First-principles data

When pyridine adsorbed on bare Mo(110) surface (1.12 nm² cell) is calculated with r²SCAN+rVV10, the closest N···Mo contact, N of the molecule to Mo of the surface is 2.08 angstrom, the closest C···Mo contact, C of the molecule to Mo of the surface is 2.20 angstrom, the adsorption-induced elongation of the molecule's longest-stretched C-N bond is 6 % and the net molecular charge in the adsorbed state (Bader partitioning) is -1.15 e.